Simulation summary

Calculations on a Zr–Al defect pair (Zr_Si–Al_Si) in alpha-quartz silicon dioxide [P3_221, No. 154] (charge 0, C1 symmetry, local vibrational mode: the only one, mostly of atoms other than the defect's Al, in a phonon gap) with HSE06 at r2SCAN's lattice (remark: its lab check passed, but had no case like this) yield a harmonic wavenumber of 1050 cm-1.
With r2SCAN, we obtain for CoAl [Pm-3m] (in uniaxial strain normal to (100), lateral lattice held) (remark: run without spin, though a magnetic state lies lower at the highest stress; past the first instability in r2SCAN) a shortest Co-Al distance (among the unstrained crystal's neighbours, at the highest stress) of 2.98 Å and a longest Co-Al distance (among the unstrained crystal's neighbours, at the highest stress) of 2.98 Å.
With PBEsol ΔSCF on r2SCAN+rVV10 geometries, we obtain for a C atom (in C11H24HfN3; bonded to 3 H and N; C-N 1.47 Å; one of 2 alike) of reacted HfCp(NMe2)3 (turned into C11H24HfN3 (with H from the slab, on Hf and O)) on hydroxylated (001) surface of monoclinic HfO2 with 7.6 bridging OH groups per nm² (adsorbate coverage of 0.95 per nm²) (remark: not checked against measurements; other products may be lower) a core-level C 1s binding-energy shift (relative to C bonded to 3 H and N in gaseous HfCp(NMe2)3) of -0.45 eV.
With RPBE//rev-vdW-DF2, we obtain for the elementary step HCOOH* → COOH* + H* on O-covered Ru(0001) with 5.9 preadsorbed O atoms per nm² (in-plane cell area 1.02 nm²) (remark: the barrier may be too high, as the path starts above the reactants' lowest state; any barrier to entering the layer is left out) an energy of the transition state relative to the gas-phase reactant of 0.89 eV.
Calculations on an In atom (bonded to 5 O; 3.70 Å from the defect) at an O vacancy holding one H (charge -1; as H on metal; the missing O was bonded to 2 In and 2 Zn; nearest metals Zn at 1.9 Å, In at 2.2 Å, In at 2.3 Å, Zn at 2.3 Å and Zn at 3.0 Å) in amorphous In-Ga-Zn-O (In:Ga:Zn = 3:1:1) with LAK on r2SCAN geometries (remark: such values missed their lab check, which had only other elements; a learned potential made the glass; it may ionize in a larger cell; metals trap two of the electrons, and in HSE06 such forms are almost never as stable as charge +1) yield a quadrupole coupling C_Q of ¹¹⁵In of 234 MHz.
With r2SCAN, we obtain for Pb interstitial in hydrogenated amorphous silicon nitride (a-SiN:H, 20 at.% H) (q = +4, average of the lowest-energy sites of the cells) (remark: the glass is a bond-switching model; the guest binds to a flaw of the glass in some cells) a Bader charge of Pb of 1.30 e and a net spin moment of 0.0 μB.
Calculations on a Zn atom (bonded to 4 O; 3.73 Å from the defect) at an O vacancy holding one H (charge -1; as H on metal; the missing O was bonded to 1 In, 1 Ga and 2 Zn; nearest metals Ga at 1.9 Å, Zn at 2.1 Å, In at 2.4 Å, Zn at 2.6 Å and In at 3.3 Å) in amorphous In-Ga-Zn-O (In:Ga:Zn = 1:1:4) with r2SCAN (remark: such values missed their lab check; a learned potential made the glass; it may ionize in a larger cell; metals trap two of the electrons, and in HSE06 such forms are almost never as stable as charge +1) yield a quadrupole coupling C_Q of ⁶⁷Zn of 24.5 MHz and a field-gradient asymmetry η of 0.89.
Calculations on the band of the Si-Cl stretch of Cl bonded to Si (mixed with the Si-Si stretch of Si bonded to three Cl and Si; the higher in wavenumber of 2 such; one mode per cell) at the reacting site after the step O-H* + O-Si(SiCl3)Cl2* → (O)2Si(SiCl3)Cl* + HCl (earlier: Si2Cl6 binds at O-H and loses Cl as HCl; SiCl3 = trichlorosilyl) on amorphous InGaZnO4 with a surface OH density of 6.9 nm⁻² (in-plane cell area of 1.2 nm²) with r2SCAN+rVV10 (remark: such values missed their lab check in r2SCAN+rVV10; one small patch, and a learned potential made the glass; the product may have lower forms) yield a harmonic wavenumber of 603 cm-1 and a harmonic wavenumber with D in place of H of 603 cm-1.